Calculated properties

r2SCAN+rVV10 gives a free-standing (001) slab of polar orthorhombic (Pca21) ZrO2 with 6 cation layers (polar direction [001], HCl taken up on top and bottom (2 each per 27 Å² cell), faces identified by the polarization of the freshly cut slab) (remark: not checked against measurements; the film left that phase as it relaxed, and what it became depends on the search) a spacing between cation layers 1 and 2 (counted from the polarization's positive face) of 2.331 Å, a spacing between cation layers 2 and 3 (counted from the polarization's positive face) of 2.715 Å, a spacing between cation layers 3 and 4 (counted from the polarization's positive face) of 2.357 Å, a spacing between cation layers 4 and 5 (counted from the polarization's positive face) of 2.715 Å and a spacing between cation layers 5 and 6 (counted from the polarization's positive face) of 2.331 Å.
ωB97M-V//ωB97X-D3(BJ) predicts that the post-reactive complex in the gas-phase abstraction reaction of H atoms with RuF5 to give RuF4 and HF (quintet) (remark: not checked against measurements) has an enthalpy at 298 K relative to the separated reactants of -368.9 kJ/mol.
ωB97M-V/C-PCM//B3LYP-D4 gives aqueous-phase silicon–nitrogen bond hydrolysis assisted by HF in silicon nitride modeled as the Si(OH)3-NH2 cluster (3 extra explicit H2O, [etchant] = 1 M, associative pathway) (remark: this method missed its lab check; another path, with a much lower barrier, may be taken instead; ωB97M-V's Si-N barriers are far below those from measured etch rates) a Gibbs energy barrier at 25 °C (largest rise from the reactants or any minimum reached first) of 13.6 kJ/mol and a log10 of the Eyring rate per bond in s⁻¹ (25 °C, 1 mol/L of etchant) of 10.4.
r2SCAN+rVV10 predicts that an anatase TiO2 supercell of 12 formula units with 2 Ti replaced by Al and 1 O vacancy (stress-free C2/m cell, most stable atomic arrangement found, axes from the ideal anatase unit cell (a ≤ b)) (remark: not checked against measurements) has a lattice constant a of 3.659 Å, a lattice constant b of 3.804 Å, a lattice constant c of 9.689 Å, a volume per formula unit of 33.69 Å³ and a largest deviation of a cell angle from 90° of 2.2 degrees.
PBEsol ΔSCF on r2SCAN+rVV10 geometries predicts that an N atom (in C6H18N3Sn; bonded to 2 C and Sn) of reacted Sn(NMe2)4 (split into C6H18N3Sn (on Ru) and C2H6N (on Ru)) on bare Ru(0001) (coverage 0.99 per nm²) (remark: not checked against measurements; other products may be lower; the hole is probably overscreened in this small cell; a charge-transfer final state, so the main line may lie higher) has a core-level N 1s binding-energy shift (relative to N bonded to 2 C and Sn in gaseous Sn(NMe2)4, after adding the adsorbate-free surface's work function) of -0.24 eV.
ωB97M-V//r2SCAN+rVV10 gives the reaction BCl3(g) + H* → BCl2* + HCl(g) (exchange with a surface group; the two bonds swap partners) at a surface Ge atom next to Si on Si(001)-(2×1):H (A = 2.36 nm² per surface cell) (remark: not checked against measurements) an adsorption energy before reaction (negative if bound) of -0.32 eV, a reaction energy (from the separated reactants to the separated products) of 0.48 eV, a reaction energy (from the separated reactants to the adsorbed products, before desorption) of 0.28 eV and a desorption energy of the gaseous product of 0.20 eV.
HSE06 hybrid DFT predicts that a near-interface Ge dangling bond with three Ge back-bonds at GeO2/Ge(001) (0.8 Å from interface 1 on the Ge side) (remark: one site in one model; this method failed its lab check on Si and SiC) has a vertical level above valence band of Ge (charge 0 to -1) of 0.45 eV, a relaxation energy after the vertical transition (charge 0 to -1) of 0.40 eV and a mass-weighted displacement ΔQ between the charge states (0/-1) of 4.7 amu^½ Å.
r2SCAN meta-GGA gives a missing Al atom in monoclinic AuAl in No. 11 (unit cell angle β = 92°) (remark: not checked against measurements; the path runs obliquely to this direction) a migration volume (across (100)) of 4.8 Å³, a Vineyard attempt frequency (across (100)) of 7.4 THz and a magnitude of the saddle's imaginary frequency (across (100)) of 1.5 THz.
r2SCAN+rVV10 predicts that one Ne atom in amorphous phase of Al2O3 (at the bottleneck of one cell, in a ring of 5 Al and 5 O atoms, centered 1.82 Å from the nearest atom of the unperturbed glass, shortest contact Ne–Al 2.01 Å) (remark: a learned potential made the glass) has a length of the hop over the barrier of 3.7 Å, a largest net move of an atom of the glass in the hop over the barrier of 0.5 Å, a barrier of that single hop from its shallower side (at coarser settings) of 0.69 eV and a barrier of that single hop from its deeper side (at coarser settings) of 2.51 eV.
r2SCAN on HSE06 geometries predicts that a missing N atom neighboring an interstitial H atom in β-trisilicon tetranitride (charge +1, spin 1/2, on the N site with 3 Si at a mean 1.73 Å, about Cs symmetry, nucleus: N with 3 Si at 1.69 to 1.74 Å, 3.16 Å from the atom with the most spin) (remark: this charge is never the stable one) has a quadrupole coupling eQVzz/h of ¹⁴N of -2.00 MHz and a net spin on the atom (in its Voronoi cell) of 0.081 electrons.
ωB97M-V/SMD//B3LYP-D4 gives the wet-etch step in which HF2⁻(aq) breaks the Si-Si bond of SiH2(OH)-Si(SiH3)(GeH3)2 (cluster model of SiGe) (3 extra explicit H2O, [etchant] = 1 M, associative pathway) (remark: this method missed its lab check) an electronic energy of the product complex relative to the separated reactants of -164.9 kJ/mol.
PBE0-D3(BJ)//ωB97X-D3(BJ) gives gaseous AlMe(OMe) (name: methoxo(methyl)aluminium) (remark: not checked against measurements) a vertical ionization energy of 7.35 eV, an adiabatic ionization energy of 6.48 eV, a vertical electron affinity of 0.68 eV, an adiabatic electron affinity of 1.00 eV and an anion vertical detachment energy of 1.23 eV.
B3LYP-D4/C-PCM predicts that the second intermediate in the aqueous cleavage of the Si-O bond of Si(OSiH3)3-OH (a cluster model of SiO2) by HF with acetic acid (3 further explicit waters, etchant at 1 mol/L, its parts already together, associative path; at this point: adduct) has a Si-O distance (bond to the leaving group) of 1.883 Å, a Si-F distance (new bond) of 1.722 Å and an angle between the new bond and the bond to the leaving group of 178 degrees.
RPBE ΔSCF on r2SCAN+rVV10 geometries predicts that a Cl atom (bonded to Si; one of 2 alike) of intact adsorbed SiCl2 on Cu(111) (clean surface) (1.14 nm⁻² coverage) (remark: not checked against measurements; at best metastable, as a reacted form is lower) has a core-level Cl 2p3/2 binding-energy shift (relative to Cl bonded to Si in gaseous SiCl2, after adding the adsorbate-free surface's work function) of -2.58 eV.
rev-vdW-DF2//r2SCAN+rVV10 predicts that the etch step SF6(g) → 3 F (each on 1 Pt) + SF3 (near the surface, with no covalent bond to it), where the SF3 is held as a cation (SF6 breaking its S-F bond) on bare Pt(111) (1.07 nm² cell) (remark: not checked against measurements; a structure isn't fully relaxed; its electronic state is in doubt) has an activation barrier (from the adsorbed state) of 0.88 eV, a transition-state energy (relative to the separated reactants) of 0.69 eV, a reverse barrier of 1.12 eV and an overall barrier (largest rise from any state to a later one) of 0.88 eV.
DD-PBE0 on r2SCAN+rVV10 geometries predicts that the 4-formula-unit SrTiO3 perovskite supercell with 1 Zn substituted for Ti and 2 La for Sr (most stable configuration found, fully relaxed cell, P1 symmetry) (remark: not checked against measurements) has a computed band gap of 3.34 eV.